r2SCAN+rVV10 shifted to the HSE06 gap run on K2OsI2Cl4 (space group C2/m, no. 12) finished: refractive index at 589 nm (at 26° from c) = 1.85, refractive index at 589 nm (along b) = 2.01, refractive index at 589 nm (at 61° from a) = 2.16
r2SCAN+rVV10 shifted to the HSE06 gap run on Cs6UO6 (space group R-3) finished: refractive index at 589 nm (across c) = 1.92, refractive index at 589 nm (along c) = 1.90
r2SCAN+rVV10 shifted to the HSE06 gap run on Sn(BF4)I (space group C2/m, no. 12) finished: refractive index at 589 nm (along b) = 1.69, refractive index at 589 nm (at 16° from a) = 2.00, refractive index at 589 nm (at 40° from c) = 2.05
r2SCAN+U shifted to the HSE06 gap run on TiNbO4 (space group P-1, no. 2) finished: refractive index at 589 nm (along c) = 2.47, refractive index at 589 nm (at 17° from b) = 2.75, refractive index at 589 nm (at 16° from a) = 2.92
r2SCAN shifted to the HSE06 gap run on SrRhRuO6 (space group P312) finished: refractive index at 589 nm (across c) = 1.50, refractive index at 589 nm (along c) = 3.58
r2SCAN shifted to the HSE06 gap run on NdBN2 (space group R-3c, no. 167) finished: refractive index at 589 nm (across c) = 2.51, refractive index at 589 nm (along c) = 2.42
r2SCAN+U shifted to the HSE06 gap run on inverse spinel NiFe2O4 (space group Imma) finished: refractive index at 589 nm (along a) = 2.43, refractive index at 589 nm (along b) = 2.33, refractive index at 589 nm (along c) = 2.40; vs experimental value: NiFe2O4 (trevorite, Fd-3m): refractive index = 2.3 (at 589 nm)
r2SCAN+rVV10 shifted to the HSE06 gap run on C4H10BN3 (space group P21/c, no. 14) finished: refractive index at 589 nm (along b) = 1.62, refractive index at 589 nm (at 21° from a) = 1.68, refractive index at 589 nm (at 33° from c) = 1.72